Computed values

1. Ca6PbSr [P4/mmm, tetragonal]: SevenNet-0 (machine-learned potential) enthalpy of formation -0.15 eV/atom